DFT results

With r2SCAN meta-GGA, we obtain for calcite-type ScBO₃ a Bader volume averaged over Sc sites of 8.4 Å3, a Bader volume averaged over B sites of 1.5 Å3 and a Bader volume averaged over O sites of 13.4 Å3.
With r2SCAN+U, we obtain for Ca₂ScWO₆ (space group C2/m, #12) a Bader volume averaged over Ca sites of 12.0 Å3, a Bader volume averaged over Sc sites of 8.1 Å3, a Bader volume averaged over W sites of 9.5 Å3 and a Bader volume averaged over O sites of 13.4 Å3.
With r2SCAN meta-GGA, we obtain for BaSr₃Mg₈ (space group R3m, #160) a Bader volume averaged over Ba sites of 33.7 Å3, a Bader volume averaged over Sr sites of 24.9 Å3 and a Bader volume averaged over Mg sites of 34.6 Å3.
Calculations on BaPdRhO6 (space group P312) with r2SCAN meta-GGA yield a Bader volume averaged over Ba sites of 25.9 Å3, a Bader volume averaged over Pd sites of 10.9 Å3, a Bader volume averaged over Rh sites of 10.0 Å3 and a Bader volume averaged over O sites of 14.6 Å3.
With r2SCAN meta-GGA, we obtain for Rh₂WO₆ (space group P4₂/mnm, #136) a Bader volume averaged over Rh sites of 11.5 Å3, a Bader volume averaged over W sites of 8.8 Å3 and a Bader volume averaged over O sites of 10.9 Å3.
With r2SCAN meta-GGA, we obtain for Hf3NiIr2ZnAl2 (space group Amm2) a Bader volume averaged over Hf sites of 13.3 Å3, a Bader volume averaged over Ni sites of 21.8 Å3, a Bader volume averaged over Ir sites of 26.7 Å3, a Bader volume averaged over Zn sites of 14.7 Å3 and a Bader volume averaged over Al sites of 8.6 Å3.
With r2SCAN meta-GGA, we obtain for Ca₃Au₄In₂Ga₂ (space group P3̄m1, #164) a Bader volume averaged over Ca sites of 13.6 Å3, a Bader volume averaged over Au sites of 30.4 Å3, a Bader volume averaged over In sites of 23.9 Å3 and a Bader volume averaged over Ga sites of 20.1 Å3.
Calculations on Mg₃ZrRh₄ (space group R3̄m, #166) with r2SCAN meta-GGA yield a Bader volume averaged over Mg sites of 5.2 Å3, a Bader volume averaged over Zr sites of 12.6 Å3 and a Bader volume averaged over Rh sites of 23.9 Å3.